Computed values

Q: What does LAK give for ZrNbC in P-62m?
A: The density of states within about 0.2 eV of the Fermi level is 0.739 states/eV per atom.